Calculated properties

Q: What does DFT-r2SCAN give for Au solute at the Σ19 (116)/[1-10] symmetrical tilt grain boundary of bcc Mo (solute on the Mo site 0.9 Å away from the interface plane, boundary area of 0.61 nm² per solute atom) (remark: this method missed its lab check)?
A: The segregation energy ΔE_seg from a bulk Mo substitutional site (negative if bound) is -0.97 eV.